DFT results

At the PBEsol on HSE06 geometries level, a pair made of C substituting for Si and a vacancy on the O sublattice in quartz (SiO2) (P3_221, trigonal) (charge -1, spin 1/2, about C1 symmetry, nucleus: Si with 5 O at 1.64 to 1.88 Å, 2.79 Å from the atom with the most spin) (remark: the isotropic part lacks core polarization) shows an isotropic hyperfine interaction with the ²⁹Si nucleus of -91.1 MHz and an A_dip(²⁹Si) (A∥ = A_iso + 2A_dip) of -4.10 MHz.
At the HSE06 hybrid DFT level, Cr substituting for Si in 4H-SiC (4H polytype, charge -1, spin 3/2, on the quasi-cubic site of Si, about Cs symmetry, nucleus: Si with 4 C at 1.85 to 1.89 Å, 3.08 Å from the atom with the most spin, mean of 4 alike) (remark: the isotropic part lacks core polarization) shows an isotropic hyperfine interaction with the ²⁹Si nucleus of -15.3 MHz and an A_dip(²⁹Si) (A∥ = A_iso + 2A_dip) of -0.77 MHz.
At the PBEsol on HSE06 geometries level, a pair made of a single vacancy and the O interstitial in Si (charge -1, spin 1/2, about C2v symmetry, nucleus: Si with 4 Si at 2.35 to 2.36 Å, 3.94 Å from the atom with the most spin, mean of 4 alike) (remark: the isotropic part lacks core polarization) shows an isotropic hyperfine interaction with the ²⁹Si nucleus of -13.6 MHz and an A_dip(²⁹Si) (A∥ = A_iso + 2A_dip) of -1.82 MHz.
At the HSE06 hybrid DFT level, a pair made of Ti substituting for Si and a vacancy on the N sublattice in beta-Si3N4 (charge 0, spin 1/2, on the N site with 3 Si at a mean 1.73 Å, about Cs symmetry, nucleus: Si with 3 N at 1.75 Å, 2.77 Å from the atom with the most spin) (remark: the isotropic part lacks core polarization) shows an isotropic hyperfine interaction with the ²⁹Si nucleus of -129 MHz and an A_dip(²⁹Si) (A∥ = A_iso + 2A_dip) of -10.4 MHz.